gaseous Ge(Me-amd), name: (N,N'-dimethylacetamidinato)germanium by ωB97M-V//ωB97X-D3(BJ) (remark: not checked against measurements) → IP_ad 5.61 eV
gaseous C2F, name: fluoroethynyl radical by CCSD(T)//ωB97X-D3(BJ) → IP_ad 11.21 eV, AEA 3.25 eV
gaseous SiF4, name: silicon tetrafluoride by r2SCAN-D4//ωB97X-D3(BJ) → IP_ad 14.72 eV
gaseous AsMe3, name: trimethylarsine by r2SCAN-D4//ωB97X-D3(BJ) → IP_ad 7.86 eV
gaseous CuCl(OH), name: chloro(hydroxo)copper by ωB97M-V//ωB97X-D3(BJ) (remark: not checked against measurements; unsure, as CCSD(T) disagrees; a ground state's spin is unsure) → IP_ad 10.72 eV
gaseous ZnEt2, name: diethylzinc (DEZ) by ωB97M-V//ωB97X-D3(BJ) (remark: not checked against measurements) → IP_ad 8.19 eV
gaseous SiF(NiPr2), name: (diisopropylamido)fluorosilicon by ωB97M-V//ωB97X-D3(BJ) (remark: not checked against measurements) → IP_ad 8.29 eV
gaseous Rh(C2H4)2, name: bis(ethylene)rhodium by PBE0-D3(BJ)//ωB97X-D3(BJ) (remark: not checked against measurements; a ground state's spin is unsure) → IP_ad 6.88 eV
gaseous 1,4-C6H4F2, name: 1,4-difluorobenzene by r2SCAN-D4//ωB97X-D3(BJ) → IP_ad 8.83 eV
gaseous SiH(nPr), name: hydrido(propyl)silicon by ωB97M-V//ωB97X-D3(BJ) (remark: not checked against measurements) → IP_ad 7.87 eV
gaseous AsHEt, name: ethylhydridoarsenic by r2SCAN-D4//ωB97X-D3(BJ) → IP_ad 7.96 eV
gaseous GeMe2(NC4H8), name: dimethyl(pyrrolidino)germanium by ωB97M-V//ωB97X-D3(BJ) (remark: not checked against measurements) → IP_ad 5.56 eV
gaseous CuBr2, name: copper dibromide by r2SCAN-D4//ωB97X-D3(BJ) (remark: not checked against measurements; the double hybrid and the other functionals disagree; a ground state's spin is unsure) → IP_ad 9.91 eV
gaseous ReO2Me, name: methyldioxorhenium by ωB97M-V//ωB97X-D3(BJ) (remark: not checked against measurements) → IP_ad 9.07 eV, EA_v 1.50 eV, AEA 2.17 eV, VDE of the anion 2.47 eV
gaseous PCl5, name: phosphorus pentachloride by r2SCAN-D4//ωB97X-D3(BJ) (remark: not checked against measurements) → adiabatic IE to a weakly bound cationic complex of fragments 9.16 eV, EA_v 1.66 eV, AEA 3.05 eV, VDE of the anion 3.87 eV
gaseous H2O, name: water by CCSD(T)//ωB97X-D3(BJ) (remark: not checked against measurements) → IP_ad 12.54 eV
gaseous MoI5, name: molybdenum pentaiodide by CCSD(T)//ωB97X-D3(BJ) (remark: not checked against measurements; a ground state's spin is unsure) → adiabatic ionisation energy to the rearranged cation 8.07 eV
gaseous Ru(CO)2(tBu-dad), name: dicarbonyl(1,4-di-tert-butyl-1,4-diazabutadiene)ruthenium by ωB97M-V//ωB97X-D3(BJ) (remark: not checked against measurements; a ground state's spin is unsure) → IP_ad 5.59 eV
gaseous GeH(GeH3), name: (germyl)hydridogermanium by PBE0-D3(BJ)//ωB97X-D3(BJ) (remark: not checked against measurements) → IP_ad 8.12 eV, EA_v 1.52 eV, AEA 1.67 eV, VDE of the anion 1.71 eV
gaseous c-Si6H12, name: cyclohexasilane by r2SCAN-D4//ωB97X-D3(BJ) → IP_ad 8.59 eV
gaseous CoF2(NH2), name: amidodifluorocobalt by ωB97M-V//ωB97X-D3(BJ) (remark: not checked against measurements; a ground state's spin is unsure) → IP_ad 10.11 eV
gaseous SiH2Cl, name: chlorosilyl radical by PBE0-D3(BJ)//ωB97X-D3(BJ) → IP_ad 7.98 eV
gaseous NH2I, name: iodoamine by PBE0-D3(BJ)//ωB97X-D3(BJ) (remark: not checked against measurements) → IP_ad 8.83 eV, EA_v 0.15 eV, adiabatic electron affinity (optimised anion fragmented but still loosely held together) 1.53 eV, anion vertical detachment energy (anion consists of loosely bound fragments) 3.33 eV
gaseous IrF3, name: iridium trifluoride by ωB97M-V//ωB97X-D3(BJ) (remark: not checked against measurements; a ground state's spin is unsure) → IP_ad 10.84 eV, AEA 2.95 eV, VDE of the anion 3.42 eV
gaseous ZnMe(CF3), name: methyl(trifluoromethyl)zinc by CCSD(T)//ωB97X-D3(BJ) (remark: not checked against measurements) → IP_ad 9.84 eV, AEA 0.13 eV, VDE of the anion 1.16 eV
gaseous Sc(OH), name: hydroxoscandium by PBE0-D3(BJ)//ωB97X-D3(BJ) (remark: not checked against measurements) → IP_ad 6.10 eV, EA_v 0.47 eV, AEA 0.59 eV, VDE of the anion 0.72 eV
gaseous LaCl, name: lanthanum monochloride by ωB97M-V//ωB97X-D3(BJ) (remark: not checked against measurements; a ground state's spin is unsure; spin-contaminated) → IP_ad 5.62 eV, EA_v 0.81 eV, AEA 0.89 eV
gaseous AlBr3, name: aluminium tribromide by r2SCAN-D4//ωB97X-D3(BJ) → IP_ad 10.23 eV
gaseous RhI4, name: rhodium tetraiodide by B2GP-PLYP-D3(BJ)//ωB97X-D3(BJ) (remark: not checked against measurements; a ground state's spin is unsure) → adiabatic ionisation energy to the rearranged cation 9.03 eV, AEA 3.88 eV
gaseous AsCl(OEt), name: chloro(ethoxo)arsenic by ωB97M-V//ωB97X-D3(BJ) (remark: not checked against measurements) → IP_ad 7.60 eV
gaseous BH2(tBu), name: (tert-butyl)borane by PBE0-D3(BJ)//ωB97X-D3(BJ) (remark: not checked against measurements) → adiabatic ionisation energy to the rearranged cation 8.85 eV
gaseous InCl(OiPr), name: chloro(isopropoxo)indium by ωB97M-V//ωB97X-D3(BJ) (remark: not checked against measurements; the ion is at best metastable) → IP_ad 7.46 eV